Simulation summary

Within r²SCAN+D3(BJ), ZrAl [No. 123] is found to have a basal-plane ρλ of 8.552 10⁻¹⁶ Ω m² and a bulk resistivity × MFP, c direction of 13.49 10⁻¹⁶ Ω m².
CdGa2SiO6 [R3] was studied in r2SCAN meta-GGA, where its largest normal-mode wavenumber at the simulation cell's Brillouin-zone center equals 755.3 cm⁻¹.
RhAsS [No. 29] was studied in DFT (PBEsol), where its lowest zone-centre optic mode frequency (negative when imaginary) equals 142.0 cm⁻¹, its mean κ_lat (T = 300 K) equals 33.63 W/m·K and its average lattice thermal conductivity of the isotopically pure crystal at 300 K equals 33.72 W/m·K.
Within HSE06 hybrid DFT, PdIn3Zn4 [P4/mmm] (remark: without LO-TO splitting) is found to have a maximum zone-center phonon frequency (no LO-TO splitting) of 170 cm⁻¹.